First-principles data

Al2Si2TeSe [P2/m] / LDA / harmonic mean of the directional hole effective masses 0.349 m_e
PdTeO<sub>3</sub> [P2<sub>1</sub>/m], ultrathin sheet, 1L nanosheet / r2SCAN+rVV10 / harmonic mean of the directional hole effective masses 1.692 m_e
Ga<sub>5</sub>AlP<sub>2</sub>As<sub>4</sub> [Cm] / AM05 / harmonic mean of the directional hole effective masses 0.167 m_e
silver aluminum selenide [Pna2<sub>1</sub>] / HSE06 / harmonic mean of the directional hole effective masses 0.537 m_e